Simulation summary

Ti$_3$CuAl$_2$(001) surface (space group P2/m, monoclinic), slab thickness = 20.5 Å / vdW-DF3-opt2 (remark: doubtful: it includes the strain energy of another functional's geometry) / surface formation energy: 1.96 J m⁻²
Sr$_2$AlBiO$_6$(100) surface (space group I4/m, tetragonal), slab thickness = 8.3 Å / HISS / E$_{vac}$ − E$_{CBM}$: 4.84 eV
NbGeAs (space group P4/nmm), neutral Nb-on-Ge antisite, 24-atom cell / PBEsol+DMFT / long-time d-shell moment in the paramagnet (maximum over sites): 0.145 Bohr magnetons / maximum short-time (τ = 0) d-shell moment: 1.751 Bohr magnetons
Ca$_2$HgSn(110) surface (space group Fm$\bar{3}$m, cubic), slab thickness = 8.0 Å / r2SCAN / surface formation energy: 0.69 J m⁻²
La$_2$AsSe(001) surface (space group I4$_1$/amd, tetragonal), slab thickness = 12.1 Å / MS1 (remark: doubtful: it includes the strain energy of another functional's geometry) / surface formation energy: 0.55 J m⁻²
Co2Si3 (space group P-3m1), (0001) surface, 4.6 Å film / r2SCAN (remark: doubtful: a missing or small moment may come from starting with too little spin, or none) / work function: 4.77 eV
Cs$_2$CaCd$_2$O$_4$ (space group C2/m, monoclinic) / BEEF-vdW / calculated maximum gap around the Fermi energy: 1.593 eV / calculated highest occupied to lowest unoccupied eigenvalue gap: 1.593 eV
Ni3Ti-type TiPd$_3$, Ti-site Mn (site 2 of 2), 1 out of 12 / PBEsol / DOS near E$_F$ (about ±0.4 eV): 0.303 states/eV per atom / spin polarization around the Fermi energy: 7.02 % / total spin moment per cell: 4.959 Bohr magnetons / largest single-site spin moment (m$_{max}$): 4.133 Bohr magnetons
Rb$_2$HfCl$_6$(0001) surface (space group R$\bar{3}$, rhombohedral), slab thickness = 11.6 Å / r2SCAN / VBM depth below vacuum: 7.27 eV
Ba$_3$MgLa$_3$Se$_8$ (space group R$\bar{3}$m, rhombohedral), neutral missing Ba atom, 30-atom cell, μ$_i$ = μ$_i$(pure element) / r2SCAN+SOC (remark: doubtful: it includes the strain energy of another functional's geometry) / formation energy E$_f$: 2.60 eV
Hf4Ni4Al2SbAs (space group I-4) / r2SCAN (remark: doubtful) / average electron effective mass: 0.60 mₑ
Ir$_2$Si (space group Fm$\bar{3}$m, cubic) / r2SCAN / lattice parameter a: 5.610 angstrom / mass density: 15.52 g/cc / mean NN distance: 2.429 angstrom / min. internuclear distance: 2.429 angstrom; vs measured: Ir2Si (Pnma): density = 17.066 g/cm³ (X-ray)
Cs$_2$AgCuO$_4$ (space group Amm2, orthorhombic) / SevenNet-0 (machine-learned potential) / bulk modulus B: 28 GPa
Zn$_2$Mo$_3$O$_8$ (space group P6$_3$mc, hexagonal), Zn-site Pb (6-fold site), 1 out of 4 / r2SCAN+rVV10 (remark: doubtful: this method may have relaxed the cell to another structure than the given one) / substitution energy E$_{sub}$: 0.78 eV
Zr$_4$NiCu(100) surface (space group I422, tetragonal), slab thickness = 13.1 Å / PBEsol / surface formation energy: 1.99 J m⁻²
K2PbSeTe (space group P-1), Au substituting for Pb, 1 in 6 / MACE-MPA-0 (machine-learned potential) / substitution energy E$_{sub}$: 0.45 eV
Pd$_6$Sn$_2$Te (space group P$\bar{6}$2m, hexagonal), neutral missing Sn atom, 27-atom cell, μ$_i$ = μ$_i$(pure element) / r2SCAN+SOC (remark: doubtful) / formation energy E$_f$: 1.94 eV
Pb$_4$Cd$_2$SnTe$_7$ (space group Cm, monoclinic), Pb-site Ga (site 2 of 4), 1 out of 12 / HSE06 (remark: doubtful: it includes the strain energy of another functional's geometry) / substitution energy E$_{sub}$: 0.80 eV
LaPt$_4$Zn (space group Cmmm, orthorhombic), Zn-site Cu, 1 out of 6 / vdW-DF-cx (remark: doubtful: it includes the strain energy of another functional's geometry) / substitution energy E$_{sub}$: 0.80 eV
ordered In$_{0.2}$Ga$_{0.8}$P$_{0.2}$As$_{0.8}$(010) surface (space group Imm2, orthorhombic), slab thickness = 8.1 Å / PBEsol / VBM depth below vacuum: 4.92 eV
Sn3GeS4Se4, N substituting for S (site 3 of 4) in a sheet, 1 in 12 / HSE06 / calculated maximum gap around the Fermi energy: 1.102 eV / calculated highest occupied to lowest unoccupied eigenvalue gap: 0.000 eV
HfRuSb (space group F-43m), neutral Sb-on-Ru antisite, 24-atom cell / r2SCAN / average outward displacement of the defect's nearest neighbors: 0.254 angstrom / maximum atomic displacement in the host lattice: 0.308 angstrom
Ag$_5$Al$_2$(10$\bar{1}$1) surface (space group R$\bar{3}$m, rhombohedral), slab thickness = 10.0 Å / r2SCAN+D3(BJ)-ATM / calculated energy band gap: 0.00 eV
Ti$_6$In$_2$N(10$\bar{1}$0) surface (space group P$\bar{3}$m1, trigonal), slab thickness = 10.2 Å / PBEsol / DOS near E$_F$ (about ±0.2 eV): 1.419 states/eV per atom
Li$_3$Au$_8$ (space group C2/m, monoclinic) / OFR2 / calculated energy band gap: 0.00 eV
ordered Hf$_{1.5}$Zr$_{0.5}$BiAs(11$\bar{2}$0) surface (space group P3m1, trigonal), slab thickness = 5.9 Å / HSE06 / work function: 4.04 eV
ordered CsFe$_2$Sb$_{1.5}$P$_{0.5}$ (space group Amm2, orthorhombic) / AM05 / calculated energy band gap: 0.00 eV
RhNi$_4$ (space group I4/m, tetragonal) / r2SCAN / net magnetization: 0.79 μB per atom
Ta$_7$BiGa$_4$C$_4$ (space group P$\bar{6}$m2, hexagonal), middle one of the dopant pairs / SevenNet-l3i5 (machine-learned potential) / E$_{int}$ of the pair (< 0 for attraction): -0.493 eV
Zr$_4$V$_3$N$_7$ (space group R3m, rhombohedral), N-site S (site 7 of 7), with 14.3% sulfur / r2SCAN+rVV10 (remark: doubtful: the cells may be in different spin or electronic states, so their differences needn't come from the stated change) / DOS near E$_F$ (about ±0.4 eV): 0.541 states/eV per atom / total spin moment per cell: 5.465 Bohr magnetons
Ca$_4$HfNb$_3$N$_8$ (space group R$\bar{3}$m, rhombohedral), neutral missing Nb atom, simulation box of 32 atoms / mBEEF / DOS near E$_F$ (about ±0.4 eV): 0.191 states/eV per atom
Fe6Co2PdNi3 (space group P2/m), Ru substituting for Co, 1 in 4 / PBEsol / lattice parameter a: 5.033 angstrom / b lattice parameter: 3.567 angstrom / cell length c: 7.915 angstrom / mean dopant-site bond length (CN = 12): 2.553 angstrom / volume change per atom: 0.696 %